First-principles data

With r2SCAN+U, we obtain for ScCrTeO6 [P-31c] a largest site-resolved magnetic moment of 2.42 Bohr magnetons, a magnetisation μ<sub>0M</sub> of 0.00 T and an energy gain of the FM state over the most stable alternative spin configuration of -7 meV per magnetic atom. With r2SCAN, we obtain for V3Sn [Cmcm] a largest site-resolved magnetic moment of 1.34 Bohr magnetons, a magnetisation μ<sub>0M</sub> of 0.10 T, a magnitude of the spin polarization at the Fermi level of 24 % and an energy gain of the FM state over the most stable alternative spin configuration of -41 meV per magnetic atom. With r2SCAN, we obtain for HoFe4Ge2 [P42/mnm] (remark: 4f moments left out) a largest site-resolved magnetic moment of 2.68 Bohr magnetons, a magnetisation μ<sub>0M</sub> of 1.09 T, a magnitude of the spin polarization at the Fermi level of 33 % and an energy gain of the FM state over the most stable alternative spin configuration of 40 meV per magnetic atom. With r2SCAN+U, we obtain for GaCrO<sub>3</sub> [C2/c, no. 15] a largest site-resolved magnetic moment of 2.44 Bohr magnetons, a magnetisation μ<sub>0M</sub> of 0.00 T and an energy gain of the FM state over the most stable alternative spin configuration of -5 meV per magnetic atom. With r2SCAN, we obtain for LuMnGe2 [Cmmm] a largest site-resolved magnetic moment of 3.54 Bohr magnetons, a magnetisation μ<sub>0M</sub> of 0.00 T, a magnitude of the spin polarization at the Fermi level of 0.00 % and an energy gain of the FM state over the most stable alternative spin configuration of -15 meV per magnetic atom. Calculations on MgV4Ru5 [P4/mmm] with r2SCAN (remark: the magnetic order is undecided) yield a largest site-resolved magnetic moment of 0.59 Bohr magnetons, a magnetisation μ<sub>0M</sub> of 0.12 T, a magnitude of the spin polarization at the Fermi level of 57 % and an energy gain of the FM state over the most stable alternative spin configuration of 0.0 meV per magnetic atom. With r2SCAN, we obtain for SrVSe<sub>3</sub> [P2<sub>1</sub>, no. 4] a largest site-resolved magnetic moment of 1.11 Bohr magnetons, a magnetisation μ<sub>0M</sub> of 0.09 T and an energy gain of the FM state over the most stable alternative spin configuration of 3 meV per magnetic atom. With r2SCAN, we obtain for InV<sub>2</sub>O<sub>5</sub> [Cmcm, no. 63] (remark: the magnetic order is undecided) a largest site-resolved magnetic moment of 1.14 Bohr magnetons, a magnetisation μ<sub>0M</sub> of 0.36 T, a magnitude of the spin polarization at the Fermi level of 100 % and an energy gain of the FM state over the most stable alternative spin configuration of 3 meV per magnetic atom. With r2SCAN, we obtain for Sc<sub>5</sub>Ga<sub>2</sub>Bi [I4/mcm, no. 140] a largest site-resolved magnetic moment of 0.32 Bohr magnetons, a magnetisation μ<sub>0M</sub> of 0.13 T, a magnitude of the spin polarization at the Fermi level of 71 % and an energy gain of the FM state over the most stable alternative spin configuration of 9 meV per magnetic atom. Calculations on MgFeGaO4 [Imma] with r2SCAN yield a largest site-resolved magnetic moment of 3.95 Bohr magnetons, a magnetisation μ<sub>0M</sub> of 0.00 T and an energy gain of the FM state over the most stable alternative spin configuration of -16 meV per magnetic atom. With r2SCAN+U+rVV10, we obtain for NaMn<sub>5</sub>Br<sub>12</sub> [C2/m, no. 12] (remark: the magnetic order is undecided) a largest site-resolved magnetic moment of 4.56 Bohr magnetons. With r2SCAN+U+rVV10, we obtain for SrCa<sub>3</sub>V<sub>4</sub>O<sub>12</sub> [Pm, no. 6] a largest site-resolved magnetic moment of 0.75 Bohr magnetons, a magnetisation μ<sub>0M</sub> of 0.00 T and an energy gain of the FM state over the most stable alternative spin configuration of -34 meV per magnetic atom. Calculations on La6Fe11Al3 [I4cm] with r2SCAN yield a largest site-resolved magnetic moment of 2.93 Bohr magnetons, a magnetisation μ<sub>0M</sub> of 0.00 T, a magnitude of the spin polarization at the Fermi level of 0.00 % and an energy gain of the FM state over the most stable alternative spin configuration of -5 meV per magnetic atom. Calculations on Sr<sub>4</sub>V<sub>4</sub>O<sub>11</sub> [C2/m, no. 12] with r2SCAN yield a largest site-resolved magnetic moment of 1.48 Bohr magnetons, a magnetisation μ<sub>0M</sub> of 0.00 T and an energy gain of the FM state over the most stable alternative spin configuration of -31 meV per magnetic atom. Calculations on Cs<sub>2</sub>(O<sub>2</sub>)Br [C2/m, no. 12] with rev-vdW-DF2 (remark: the magnetic order is undecided) yield a largest site-resolved magnetic moment of 0.31 Bohr magnetons, a magnetisation μ<sub>0M</sub> of 0.07 T and an energy gain of the FM state over the most stable alternative spin configuration of 0.0 meV per magnetic atom. Calculations on Ba<sub>3</sub>SnN [P4/mmm, no. 123] with HSE06 yield a largest site-resolved magnetic moment of 0.31 Bohr magnetons and a magnetisation μ<sub>0M</sub> of 0.02 T. With HSE06, we obtain for BaW<sub>2</sub>O<sub>6</sub> [Pmma, no. 51] (remark: the magnetic order is undecided) a largest site-resolved magnetic moment of 0.27 Bohr magnetons, a magnetisation μ<sub>0M</sub> of 0.00 T and an energy gain of the FM state over the most stable alternative spin configuration of -19 meV per magnetic atom. Calculations on Ni<sub>2</sub>MnTe<sub>3</sub> [P6<sub>3</sub>/mmc, no. 194] with r2SCAN+rVV10 yield a largest site-resolved magnetic moment of 4.18 Bohr magnetons, a magnetisation μ<sub>0M</sub> of 0.00 T, a magnitude of the spin polarization at the Fermi level of 0.00 % and an energy gain of the FM state over the most stable alternative spin configuration of -45 meV per magnetic atom. With r2SCAN+U, we obtain for Sr<sub>2</sub>GdCu<sub>2</sub>TaO<sub>8</sub> [I4/mcm, no. 140] a largest site-resolved magnetic moment of 6.88 Bohr magnetons, a magnetisation μ<sub>0M</sub> of 0.00 T and an energy gain of the FM state over the most stable alternative spin configuration of -121 meV per magnetic atom. With r2SCAN+rVV10, we obtain for ScMg<sub>2</sub>Sn [I4/mmm, no. 139] a largest site-resolved magnetic moment of 0.28 Bohr magnetons, a magnetisation μ<sub>0M</sub> of 0.09 T and a magnitude of the spin polarization at the Fermi level of 30 %. Calculations on Ti<sub>4</sub>WIr<sub>3</sub> [Im-3m, no. 229] with r2SCAN (remark: the magnetic order is undecided) yield a largest site-resolved magnetic moment of 0.13 Bohr magnetons, a magnetisation μ<sub>0M</sub> of 0.04 T, a magnitude of the spin polarization at the Fermi level of 16 % and an energy gain of the FM state over the most stable alternative spin configuration of 1 meV per magnetic atom. With optB86b-vdW, we obtain for TbBr [R-3m, no. 166] (remark: 4f moments left out) a largest site-resolved magnetic moment of 0.13 Bohr magnetons, a magnetisation μ<sub>0M</sub> of 0.00 T and an energy gain of the FM state over the most stable alternative spin configuration of -7 meV per magnetic atom. With r2SCAN+U, we obtain for Cr1 O6 Pr1 Te1 [P-31c] (remark: 4f moments left out) a largest site-resolved magnetic moment of 2.43 Bohr magnetons, a magnetisation μ<sub>0M</sub> of 0.00 T and an energy gain of the FM state over the most stable alternative spin configuration of -5 meV per magnetic atom. Calculations on FeCo<sub>7</sub> [Fm-3m, no. 225] with revTPSS yield a largest site-resolved magnetic moment of 2.59 Bohr magnetons, a magnetisation μ<sub>0M</sub> of 1.96 T, a magnitude of the spin polarization at the Fermi level of 66 % and an energy gain of the FM state over the most stable alternative spin configuration of 115 meV per magnetic atom.